BiClTe/SnS2 van der Waals heterostructure
functional: HSE06 with a spin-orbit shift
theoretical Eg(SnS2): 2.457 eV
theoretical Eg(BiClTe): 1.337 eV

BiITe/WSeS van der Waals heterostructure
functional: HSE06 with a spin-orbit shift
theoretical Eg(WSeS): 1.904 eV
theoretical Eg(BiITe): 0.974 eV

PbI2/SbI3 van der Waals heterostructure
functional: HSE06 with a spin-orbit shift
theoretical Eg(SbI3): 2.416 eV
theoretical Eg(PbI2): 2.450 eV

Bi2Se3/SnSe2 van der Waals heterostructure
functional: HSE06 with a spin-orbit shift
theoretical Eg(SnSe2): 1.452 eV
theoretical Eg(Bi2Se3): 0.792 eV